crystal; space group; system; method; remark; result
tungsten silicide; I4/mmm, tetragonal; C11b-type, stress-relaxed [100] tensile test, constant hydrostatic P = 8 GPa, stress and strain referenced to the unstretched crystal at P; r²SCAN; past the first instability in r2SCAN; "smallest silicon–silicon separation at maximum stress between atoms that were neighbours at zero strain 2.49 Å; longest Si–Si bond length at peak stress (bonds as defined in the unstrained crystal) 2.72 Å; shortest interatomic distance d(W–Si) at the highest stress for pairs that were neighbours before straining 2.56 Å; maximum W–Si bond length at peak stress (bonds as defined in the unstrained crystal) 2.68 Å"
the (133) twin boundary in C54 TiSi2; -; with a the shortest axis and c the longest; r²SCAN; -; "nearest-neighbor Si-Si distance (shortest) 2.45 Å; minimum Si–Ti separation 2.46 Å; nearest-neighbor Ti-Ti distance (shortest) 3.02 Å"